Q: What does LAK on r²SCAN geometries give for an O atom (bonded to 3 In and 1 Ga; 3.30 Å from the defect) at interstitial H (charge -1; as a hydroxyl; nearest metals Zn at 2.2 Å, Ga at 2.4 Å, Ga at 2.6 Å, In at 2.7 Å and Ga at 3.1 Å) in amorphous InGaZnO4 (remark: such values missed their lab check; a learned potential made the glass; the structure isn't a minimum in HSE06; metals trap two of the electrons, and in HSE06 such forms are almost never as stable as charge +1; includes a lasting rearrangement of the glass)?
A: The nuclear quadrupole coupling constant C_Q of ¹⁷O is 2.36 MHz.